First-principles data

Formula; Case; Theory; Spin contribution to the Tm magnetic moment [Bohr magnetons]
rock salt thulium(II) telluride; 4f in valence; RPBE; 1.13